Calculated properties

When Hf5MoNi4 in P4/mmm is calculated with r²SCAN, the mass per unit volume is 12.46 g cm⁻³, the average nearest-neighbor distance ⟨d_NN⟩ is 2.755 Å, the a-axis length is 3.215 Å, the c-axis lattice parameter is 15.76 Å and the average nearest-neighbor distance at the 8-coordinate Ni site is 2.759 Å. We ran r²SCAN on BeCu2SiSe4 in Amm2 and found that its mass per unit volume is 5.035 g cm⁻³ and its average nearest-neighbor distance ⟨d_NN⟩ is 2.291 Å. When MoMnPt4Al2 in P4mm is calculated with GGA-PBEsol, the mass per unit volume is 14.10 g cm⁻³, the average nearest-neighbor distance ⟨d_NN⟩ is 2.696 Å, the a-axis length is 3.923 Å, the c-axis lattice parameter is 7.540 Å and the average nearest-neighbor distance at the 12-coordinate Mo site is 2.769 Å. When Mg2SeTe in Pmn2_1 (Pm configuration, 50% heteroatomic pairs) is calculated with HSE, the mass per unit volume is 3.565 g cm⁻³ and the average nearest-neighbor distance ⟨d_NN⟩ is 2.630 Å. When Zr3Ti2S7Se3 in P3m1 is calculated with r2SCAN+D3(BJ), the mass per unit volume is 4.167 g cm⁻³, the average nearest-neighbor distance ⟨d_NN⟩ is 2.542 Å, the a-axis length is 3.609 Å, the c-axis lattice parameter is 29.35 Å and the average nearest-neighbor distance at the 6-coordinate Ti site is 2.491 Å. We ran r²SCAN on Cu5Co7 in P3m1 and found that its mass per unit volume is 9.123 g cm⁻³, its average nearest-neighbor distance ⟨d_NN⟩ is 2.467 Å, its a-axis length is 2.485 Å, its c-axis lattice parameter is 24.85 Å and its average nearest-neighbor distance at the 12-coordinate Cu site is 2.518 Å. We ran GGA-PBEsol on erbium dialuminide in Fd-3m and found that its mass per unit volume is 6.212 g cm⁻³, its average nearest-neighbor distance ⟨d_NN⟩ is 2.913 Å, its a-axis length is 7.792 Å and its average nearest-neighbor distance at the 16-coordinate Er site is 3.266 Å. Experimentally, it has a density of 6.203 g/cm³ (X-ray density) and a = 7.79 Å. We ran r2SCAN+D3(BJ) on HfPt2S6 in P-31m and found that its mass per unit volume is 6.770 g cm⁻³, its average nearest-neighbor distance ⟨d_NN⟩ is 2.416 Å, its a-axis length is 6.050 Å, its c-axis lattice parameter is 5.888 Å and its average nearest-neighbor distance at the 6-coordinate Pt site is 2.401 Å.